First-principles data

rev-vdW-DF2 predicts that CH2CHN(CH2)CH2/Ni2Al3(10-11) (Al-terminated) has a total net Bader charge summed over the adsorbate atoms of -1.53 e, a work function shift on adsorption at 1 adsorbate per 1.21 nm² of -0.33 eV and a maximum harmonic vibrational wavenumber of the adsorbate of 3062 1/cm. rev-vdW-DF2 predicts that Al(CH3CH(CH2)CH3)2/RuAl(110) (Al/Ru-terminated) has a total net Bader charge summed over the adsorbate atoms of 0.65 e, a work function shift on adsorption at 1 adsorbate per 1.01 nm² of -0.70 eV and a maximum harmonic vibrational wavenumber of the adsorbate of 3001 1/cm. rev-vdW-DF2 gives HCl adsorbed on Al-terminated γ-TiAl(110) precovered with 11.0 Cl per nm² (1.37 nm² cell) (remark: the surface itself rearranges; the layer rearranges into a lower form than its reference; may include a further rebuilding of the surface; the layer is metastable) a total net Bader charge summed over the adsorbate atoms of -0.01 e, a work function shift upon adsorption of 0.24 eV and a maximum harmonic vibrational wavenumber of the adsorbate of 2750 1/cm. r2SCAN+rVV10 predicts that O2(ads) on clean Au(111) (intact molecule, surface coverage 0.86 nm^-2) (remark: the real surface's reconstruction is left out) has a q_ads (Bader, net) of -0.03 e, a Δφ upon adsorption of -0.05 eV and an absolute value of the Hirshfeld magnetic moment on the adsorbate of 1.96 μ_B.